Crystal	Symmetry	System	Method	Result
tetragonal ZrScN₂	P4/mmm	uniaxial [110] strain of -1.5%, laterally clamped	LAK	computed band gap 0.0 eV
cubic Co₈N	Fm3̄m	sheared by +3% between the [001] and [110] axes	DFT (r2SCAN)	computed band gap 0.0 eV
tetragonal Zn₄FeMn	P4/mmm	uniaxial [100] strain of +1.6%, laterally clamped	PET-OMat-S (machine-learned potential)	lowest optical phonon at the zone centre (negative if imaginary) 64.68 cm⁻¹
rhombohedral SnCdLi₂Br₆	R3	-	optB88-vdW	formation energy -1.4 eV/atom